Task: estimate the LAK on r2SCAN geometries result for a Zn atom (bonded to 4 O; 3.52 Å from the defect) at an O vacancy holding one H (charge -1; as H on metal; the missing O was bonded to 3 In and 1 Zn; nearest metals Zn at 1.7 Å, In at 2.0 Å, In at 2.3 Å, In at 2.3 Å and Zn at 3.0 Å) in amorphous InGaZnO4 (remark: such values missed their lab check; a learned potential made the glass; it may ionize in a larger cell; metals trap two of the electrons, and in HSE06 such forms are almost never as stable as charge +1).
Answer: ⁶⁷Zn quadrupolar coupling constant C_Q 49.3 MHz